Crystal & System & Functional & Remark & Result \\
\hline
amorphous InGaZnO$_{4}$ with 6.9 OH groups/nm² & surface Ga atom (bonded to 4 O, and to Cl of the adsorbate; 2.0 Å below the adsorbate-free surface's top heavy atom) beside intact adsorbed AlCl3, at a coverage of 0.86/nm² & PBEsol ΔSCF on r2SCAN+rVV10 geometries & its lab check passed, but had no case like this; one small patch, and a learned potential made the glass; the surface is metastable, as it has a lower form; its calibration, in a metal, may not carry over; a bond of the surface opens & Ga 2p3/2 core-level binding energy (CLBE, from the surface's pre-adsorption vacuum level, aligned to one measured peak) 1122.46 eV \\
dried amorphous SiO$_{2}$ surface with strained, exposed Si and a free OH density of 1.4 nm⁻² & surface O atom (bonded to 2 Si, and to Mo of the adsorbate; 0.8 Å below the adsorbate-free surface's top heavy atom; one of 2 alike) beside reacted Mo(NMe2)4 (split into C6H18MoN3 (on O) and C2H6N (on Si)), at a coverage of 0.69/nm² & PBEsol ΔSCF on r2SCAN+rVV10 geometries & its lab check passed, but had no case like this; one small patch, and a learned potential made the glass; the surface is metastable, as it has a lower form; other products may be lower; less sure, as electrons probably drifted into a level that the hole pulls down & O 1s core-level binding energy (CLBE, from the surface's pre-adsorption vacuum level, aligned to one measured peak) 537.69 eV; oxygen 1s core-electron binding energy shift (ΔCEBE) from the same level in the substrate -0.48 eV \\